Calculated properties

formula & symmetry & theory & mixing energy relative to Cs3SnSb3 and Cs3SnBi3 in the Cm structure [meV/atom] \\
\hline
BiSn2Cs6Sb5 & P1 & r²SCAN & -3.116 \\